## IrPt3Ni3 in R-3
PBEsol+DMFT results
maximum long-time d-shell magnetic moment in the paramagnetic phase: 0.268 μB
maximum instantaneous local moment of a d shell: 1.059 μB
quasiparticle mass enhancement 1/Z: 1.482

## NbWS3Se in Pm, neutral vacancy on the Nb sublattice, 36-site supercell, all Δμ = 0 relative to the elemental phases
r2SCAN+D3(BJ) results
energy of formation: 6.92 eV